Calculated properties

We ran r2SCAN+rVV10 on monoclinic Ag2 Hg1 S3 Si1 Te1 (No. 8) and found that its Ag-projected ⟨ωph⟩ is 71 cm^-1, its Hg-projected ⟨ωph⟩ is 54 cm^-1, its Si-projected ⟨ωph⟩ is 361 cm^-1, its Te-projected ⟨ωph⟩ is 113 cm^-1 and its S-projected ⟨ωph⟩ is 251 cm^-1. We ran r2SCAN+rVV10 on K4PtAs2 (R-3m) and found that its K-projected ⟨ωph⟩ is 102 cm^-1, its Pt-projected ⟨ωph⟩ is 82 cm^-1 and its As-projected ⟨ωph⟩ is 124 cm^-1.